First-principles data

When the third intermediate in the aqueous cleavage of the Si-O bond of SiF3-OAl(OH)2(H2O) (a cluster model of a silicate of Al) by OH⁻ (3 further explicit waters, etchant at 1 mol/L, associative path; at this point: adduct) is calculated with B3LYP-D4/C-PCM, the distance between the central Si and the leaving O is 1.707 angstrom.

We ran B3LYP-D4/C-PCM on the second transition state in the aqueous cleavage of the Si-O bond of SiF3-OHf(OH)3 (a cluster model of a silicate of Hf) by HF2⁻ (3 further explicit waters, etchant at 1 mol/L, associative path; at this point: Si-F forms and H transfer) and found that its distance between the central Si and the leaving O is 1.644 angstrom, its magnitude of the unstable-mode frequency is 162 1/cm, its forming Si–F bond distance is 2.513 angstrom and its entering group–reaction centre–leaving group angle is 80 degrees.

We ran B3LYP-D4/C-PCM on the second transition state in the aqueous cleavage of the Si-O bond of Si(OH)2-O in the ring Si(OH)2O(SiH2O)4 (a cluster model of SiO2) by HF with HCl (3 further explicit waters, etchant at 1 mol/L, its parts already together, associative path; at this point: H transfer) and found that its distance between the central Si and the leaving O is 1.819 angstrom and its magnitude of the unstable-mode frequency is 281 1/cm.

We ran B3LYP-D4/C-PCM on the fourth transition state in the aqueous cleavage of the Si-O bond of Si(C(CH3)3)(OH)2-OSiH3 (a cluster model of a low-k film or a silane's monolayer) by H3PO4 (3 further explicit waters, etchant at 1 mol/L, associative path; at this point: Si-O breaks) and found that its distance between the central Si and the leaving O is 2.238 angstrom and its magnitude of the unstable-mode frequency is 80 1/cm.

We ran ωB97X-D3(BJ) on the [Si(OCH3)3(CH2CH2CH3)···Si(OH)(OSiH3)3]‡ transition state on the gas-phase pathway to Si(OH)(OCH3)2(CH2CH2CH3) + Si(OCH3)(OSiH3)3 (singlet path, step 1 of 2; second reactant: a molecular model of a lone silanol; surface modeled: silica) and found that its r(Si–O) for the longer of the bonds formed in the reaction is 1.95 angstrom and its bond order from Mayer analysis of the longer Si–O bond formed on going from reactants to products is 0.61.

When the first transition state in the aqueous cleavage of the Si-O bond of SiF-O at a bridgehead of the cage Si(OSiH2O)3SiH (a cluster model of SiO2) by HF2⁻ (3 further explicit waters, etchant at 1 mol/L, associative path; at this point: Si-F forms) is calculated with B3LYP-D4/C-PCM, the distance between the central Si and the leaving O is 1.671 angstrom, the magnitude of the unstable-mode frequency is 142 1/cm, the forming Si–F bond distance is 2.203 angstrom and the entering group–reaction centre–leaving group angle is 177 degrees.

We ran B3LYP-D4/C-PCM on the second transition state in the aqueous cleavage of the Si-O bond of Si(OSiH3)(OH)F-OSiH3 (a cluster model of SiO2) by H2F3⁻ (3 further explicit waters, etchant at 1 mol/L, associative path; at this point: H transfer) and found that its distance between the central Si and the leaving O is 1.862 angstrom and its magnitude of the unstable-mode frequency is 471 1/cm.

We ran B3LYP-D4/C-PCM on the first transition state in the aqueous cleavage of the Si-O bond of Si(OH)3-OSi(CH3)3 (a cluster model of a silylated oxide or low-k film) by F⁻ (3 further explicit waters, etchant at 1 mol/L, associative path; at this point: Si-F forms) and found that its distance between the central Si and the leaving O is 1.670 angstrom, its magnitude of the unstable-mode frequency is 168 1/cm, its forming Si–F bond distance is 2.203 angstrom and its entering group–reaction centre–leaving group angle is 176 degrees.